Calculations on an O atom (bonded to 3 In and 1 Ga; 3.86 Å from the defect) at an O vacancy holding one H (charge +1; as H on metal; the missing O was bonded to 2 In and 1 Ga; nearest metals Ga at 1.8 Å, In at 2.0 Å, In at 2.4 Å, Zn at 3.2 Å and Zn at 3.3 Å) in amorphous InGaZnO4 generated with a cooling rate of 3 K/ps with DFT-r2SCAN (remark: not checked against measurements; a learned potential made the glass; without the cell's charged background, about 0.2 eV higher per unit of positive charge; with the core hole its sign may differ) yield an initial-state O 1s binding-energy shift (relative to its element's mean in the defect-free film) of 0.97 eV and an initial-state O 1s binding-energy shift (relative to the same atom without the defect) of 0.12 eV.